First-principles data

With LDA, we obtain for the (110) facet of L10 CuAu (film thickness 8.0 Å) a density of electronic states g(E) within roughly 0.2 eV on either side of the Fermi level of 0.289 states/eV per atom.
With SevenNet-0 (machine-learned potential), we obtain for Ga substituting for Ge (Ga_Ge) in NiPdGeSi (space group Pmn21, orthorhombic) (substituted fraction x = 1/8) (remark: doubtful: it relaxed to a cell whose proportions differ from the given one's by over 8%) a ΔE_sub of -0.24 eV.
Calculations on GaInS3 (space group R3c, rhombohedral) with PET-OMat-S (machine-learned potential) yield an elastic constant C44 of 8.06 GPa, a Poisson's ratio from the Hill-averaged bulk and shear moduli of 0.378, a polycrystalline longitudinal sound velocity of 4.506 km s⁻¹, an aggregate shear-wave velocity V_S of 1.993 km s⁻¹ and a Debye temperature from elastic constants of 243.5 K.
With vdW-DF-cx, we obtain for P substituting for N (P_N) in a sheet of Y2BNBr2 (substituted fraction x = 1/4) (remark: doubtful: it includes the strain energy of another functional's geometry) a ΔE_sub of 1.42 eV.
With LDA, we obtain for a neutral S monovacancy (V_S) (site 3 of 3) in Zn2Cd2S3Se (space group Pm, monoclinic) (32-atom host supercell, chemical potentials taken from the elemental phases) (remark: doubtful: it includes the strain energy of another functional's geometry) a formation energy E_f of 2.91 eV.
Calculations on TiMgO3 (space group C2/m, monoclinic) with PBE+U yield a conduction-band effective mass of 1.51 m_0.
Calculations on Al2GaInO6 (space group R3, rhombohedral) with HSE06@PBE yield a calculated widest gap in the density of states around E_F of 4.924 eV and a calculated HOMO-LUMO gap of 4.924 eV.
Calculations on Ta substituting for Zr (Ta_Zr) (next to 6 N) in Zr3CN2 (space group P-3m1, trigonal) (doped with 8.33% tantalum) with GGA-PBEsol yield a density of electronic states g(E) within roughly 0.4 eV on either side of the Fermi level of 0.300 states/eV per atom.
With LDA, we obtain for VTiSe2Te2 (space group Pm, monoclinic) a density of electronic states g(E) within roughly 0.2 eV on either side of the Fermi level of 0.682 states/eV per atom, a spin polarisation of the electronic states near the Fermi level of 30.56 % and a largest local magnetic moment (spin contribution) of 0.796 Bohr magnetons.
Calculations on the (11-20) facet of Al3In2AsSb4 (space group R3m, rhombohedral) (film thickness 4.4 Å) with GGA-PBE yield an avg. NN distance r_NN of 2.630 Å, a separation of the film's two opposite outermost atomic planes of 3.171 Å and a shortest interatomic contact of 2.432 Å.
Calculations on the (11-20) facet of AlIn2As3 (space group P3m1, trigonal) (film thickness 4.3 Å) with GGA-PBE yield an electron affinity of 3.59 eV.
With r²SCAN, we obtain for Nb substituting for Zr (Nb_Zr) (site 2 of 2) in ZrHfH4 (space group Imma, orthorhombic) (substituted fraction x = 1/4) a length of lattice vector a of 6.443 Å, a cell length b of 10.08 Å, a c of 6.460 Å, an average bond length at the dopant site (8 nearest neighbors) of 2.001 Å and a per-atom volume change ΔV/V_0 of -1.824 %.
Calculations on TiAu2MgGe2 (space group R3m, rhombohedral) with GGA-PBEsol yield an elastic constant C33 of 177.6 GPa and an elastic constant C44 of 35.66 GPa.
Calculations on Au substituting for Pt (Au_Pt) in PtRb2S2 (space group Immm, orthorhombic) (doped with 25% gold) with GGA-PBE yield a net μ_spin per cell of 0.999 Bohr magnetons and a largest local magnetic moment (spin contribution) of 0.264 Bohr magnetons.
Calculations on the (11-20) facet of Cd2CaAs2 (space group P-3m1, trigonal) (film thickness 4.5 Å) with HSE06@PBE yield an ionization potential (IP) of 5.06 eV.
Calculations on WNiSrBaO6 (space group F-43m, cubic) with PET-OMat-S (machine-learned potential) yield an atomic volume of 13.3 Å³/atom.
Calculations on the (11-20) facet of In2NP (space group P3m1, trigonal) (film thickness 9.7 Å) with SCAN yield a calculated bandgap energy of 0.44 eV.
Calculations on TaZr2C3 (space group Immm, orthorhombic) with GGA-PBEsol yield a calculated density of 9.164 g/cm3, an avg. NN distance r_NN of 2.270 Å, a length of lattice vector a of 3.241 Å, a cell length b of 4.585 Å, a c of 9.742 Å and an average bond length from Ta to its 6 closest atoms of 2.262 Å.
Calculations on the (010) facet of WV (space group Cmmm, orthorhombic) (film thickness 11.0 Å) with SevenNet-0 (machine-learned potential) yield a specific surface energy of 3.73 J/m^2.
With GGA-PBE, we obtain for Te substituting for S in LaCuOS (space group P4/nmm) (1 in 8) a length of lattice vector a of 4.029 Å, a c of 8.645 Å, an average bond length at the dopant site (4 nearest neighbors) of 2.680 Å and a per-atom volume change ΔV/V_0 of 2.769 %.
With GGA-PBEsol, we obtain for a neutral Ca-on-Ni antisite in CaNi2P2 (space group I4/mmm) (25-atom cell) an average nearest-neighbor outward relaxation at the defect site of 0.251 Å and a greatest distance moved by any host atom of 0.254 Å.
Calculations on VScCa2O6 (space group I4/m, tetragonal) with GGA-PBEsol yield a formation energy from the elements of -3.06 eV/atom.
Calculations on the (100) facet of Al2Ga3AsSb4 (space group Imm2, orthorhombic) (film thickness 8.6 Å) with LDA (remark: doubtful: it includes the strain energy of another functional's geometry) yield a specific surface energy of 0.67 J/m^2.
Calculations on a neutral Mo monovacancy (V_Mo) in MoTiC2 (space group R-3m, rhombohedral) (28-atom host supercell, chemical potentials taken from the elemental phases) with RPBE (remark: doubtful: it includes the strain energy of another functional's geometry) yield a formation energy E_f of 3.94 eV.